| compound | symmetry | system | functional | remark | work function φ [eV] |
|---|---|---|---|---|---|
| Hf2Au8Zn | Immm, no. 71 | (0 0 1) surface, d_slab = 19.0 Å | PBEsol | - | 4.3 |
| Mg4Rh2PtAu | R-3m, no. 166 | (10-10) surface, d_slab = 5.1 Å | HSE06 | - | 3.9 |
| SrZnRhSn2 | P4/nmm, no. 129 | (1 0 0) surface, d_slab = 9.1 Å | OFR2 | - | 3.8 |
| MnFeS3 | P2_1/m, no. 11 | (0 1 0) surface, d_slab = 8.1 Å | r2SCAN | doubtful | 5.4 |